Calculated properties

Calculations on the oxidative addition CoCl2(g) + CH3OH(g) → CoH(CH3O)Cl2(g) with ωB97X-D3(BJ) yield a q_Hirshfeld(Co) in the first reactant of 0.44 e, a reacting O-H bond distance in reactant 2 of 0.96 Å, a second-reactant Mayer bond order for the O–H bond that undergoes reaction of 0.98 and a q_Hirshfeld(O) in reactant 2 of -0.26 e. Calculations on the oxidative addition CoCl2(g) + Si2H6(g) → Co(SiH3)2Cl2(g) with ωB97X-D3(BJ) yield a q_Hirshfeld(Co) in the first reactant of 0.44 e, a Si-Si bond length (reacting bond, second reactant) of 2.33 Å, a Si–Si Mayer BO (reacting bond of reactant 2) of 0.95 and a Hirshfeld charge q(Si) at the reaction centre of the second reactant of 0.2 e.